DFT results

1. full-Heusler TaFe2Al [Fm-3m], +2.4% biaxial strain in the (110) plane, other dimensions held: HSE12s calculated energy band gap 1.67 eV